DFT results

Task: estimate the HSE06 result for an aluminum-on-chromium substitution (Al_Cr) in 2H-chromium disulfide (space group P63/mmc) (1 in 8) (remark: doubtful: it includes the strain energy of another functional's geometry).
Answer: substitution energy -1.58 eV

Q: What does LDA give for a scandium-on-titanium substitution (Sc_Ti) in AlPtRuTi (space group P4mm) (1 in 8) (remark: doubtful: it includes the strain energy of another functional's geometry)?
A: The substitution energy is -0.43 eV.

Q: What does HSE06 give for Ag substituting for In in In2Si2O7 (space group C2/m) (1 in 6)?
A: The substitution energy is 6.22 eV.

Task: estimate the r²SCAN result for substitutional palladium (Pd_Au) (site 2 of 2) in gold (space group C2/m) (1 in 27).
Answer: substitution energy -0.37 eV